DFT results

Compound & Space group & System & Theory & Remark & Result \\
\hline
gamma-AlTi & P4/mmm, no. 123 & -1% uniaxial strain along [100] & GGA-PBE & - & average DOS within approximately ±0.2 eV of the Fermi level 0.902 states/eV per atom; avg. Fermi velocity v$_F$ 3.716 10⁵ m/s; strain energy 0.876 meV atom⁻¹; tension-positive uniaxial stress -1.696 GPa \\
rhombohedral BrK$_4$P & R$\bar{3}$m, no. 166 & on the lattice of K4PCl & GGA-PBEsol & doubtful & average DOS within approximately ±0.2 eV of the Fermi level 0.107 states/eV per atom \\
cubic B$_6$Th & Pm$\bar{3}$m, no. 221 & +1.6% biaxial strain in the (001) plane & r2SCAN+SOC & - & average DOS within approximately ±0.2 eV of the Fermi level 0.216 states/eV per atom; strain energy 8.545 meV atom⁻¹; average in-plane normal stress (+ tensile, − compressive) 8.352 GPa \\
monoclinic CoGe & - & +2.4% biaxial strain in the (001) plane & r²SCAN & - & average DOS within approximately ±0.2 eV of the Fermi level 0.527 states/eV per atom \\